DFT results

compound & space group & case & method & calculated E_gap [eV] \\
\hline
LaMnSiN & P4/nmm & spins ferromagnetic & HSE12 & 0.00 \\